Calculated properties

| compound | symmetry | case | method | result | experimental value |
|---|---|---|---|---|---|
| InAl$_2$Sb$_3$ | I$\bar{4}$m2 | - | DFT-LDA | lowest q = 0 optical phonon frequency ν$_{opt}$ (minus sign if imaginary) 46.38 cm^-1 | - |
| ordered Cd$_{0.25}$Zn$_{0.75}$S | Pm | -0.8% biaxial strain in the (100) plane | GGA-PBEsol | lowest q = 0 optical phonon frequency ν$_{opt}$ (minus sign if imaginary) 47.64 cm^-1; mean electronic dielectric constant ε$_∞$ 6.096; mean long-wavelength refractive index 2.469 | - |
| ordered Mg$_{0.5}$Cd$_{0.5}$Se | P3m1 | - | GGA-PBEsol | lowest q = 0 optical phonon frequency ν$_{opt}$ (minus sign if imaginary) 40.77 cm^-1 | - |
| BaCu$_2$O$_2$ | I4$_1$/amd | - | GGA-PBE | lowest q = 0 optical phonon frequency ν$_{opt}$ (minus sign if imaginary) 54.65 cm^-1; mean electronic dielectric constant ε$_∞$ 5.842; mean long-wavelength refractive index 2.417 | - |
| cubic strontium titanium oxide | - | +1% uniaxial strain along [001] | GGA-PBE | lowest q = 0 optical phonon frequency ν$_{opt}$ (minus sign if imaginary) -173.2 cm^-1 | - |
| fluorite-type stannic oxide | Fm$\bar{3}$m | - | revPBE | lowest q = 0 optical phonon frequency ν$_{opt}$ (minus sign if imaginary) 284.7 cm^-1 | - |
| H$_4$NF phase I | - | -0.5% biaxial strain in the (0001) plane | DFT-LDA | lowest q = 0 optical phonon frequency ν$_{opt}$ (minus sign if imaginary) 56.97 cm^-1; mean electronic dielectric constant ε$_∞$ 1.845; mean long-wavelength refractive index 1.358; Δn (n$_e$ − n$_o$) 0.002 | unstrained H4NF (solid, P63mc): refractive index = 1.315 (at 589 nm) |
| HfSi$_4$C$_5$ | P3m1 | - | PET-OMAD-S (machine-learned potential) | lowest q = 0 optical phonon frequency ν$_{opt}$ (minus sign if imaginary) 40.04 cm^-1 | - |
| ordered GaP$_{0.5}$As$_{0.5}$ | P3m1 | -1% biaxial strain in the (10-10) plane | GFN1-xTB (tight binding) | lowest q = 0 optical phonon frequency ν$_{opt}$ (minus sign if imaginary) 56.98 cm^-1 | - |
| ordered Si$_{0.5}$Sn$_{0.5}$ | Cm | - | PET-OMat-S (machine-learned potential) | lowest q = 0 optical phonon frequency ν$_{opt}$ (minus sign if imaginary) 31.91 cm^-1 | - |
| NaAsSTe | Pmm2 | - | PET-OMAD-S (machine-learned potential) | lowest q = 0 optical phonon frequency ν$_{opt}$ (minus sign if imaginary) -332.2 cm^-1 | - |
| hcp Nb | P63/mmc | - | PET-OMAD-S (machine-learned potential) | lowest q = 0 optical phonon frequency ν$_{opt}$ (minus sign if imaginary) -58.48 cm^-1 | - |
| Li2AuAl3O6 | C2/m | - | SevenNet-l3i5 (machine-learned potential) | lowest q = 0 optical phonon frequency ν$_{opt}$ (minus sign if imaginary) 85.22 cm^-1 | - |
| HfZrC2 | P4/mmm | -1.5% uniaxial strain along [100] | PET-OMAD-S (machine-learned potential) | lowest q = 0 optical phonon frequency ν$_{opt}$ (minus sign if imaginary) 164.7 cm^-1 | - |
| AuGa$_2$ | Fm$\bar{3}$m | - | SevenNet-0 (machine-learned potential) | lowest q = 0 optical phonon frequency ν$_{opt}$ (minus sign if imaginary) 111.9 cm^-1 | - |
| OsPAs | Pmn2$_1$ | at 8 GPa | GGA-PBE | lowest q = 0 optical phonon frequency ν$_{opt}$ (minus sign if imaginary) 138.6 cm^-1 | - |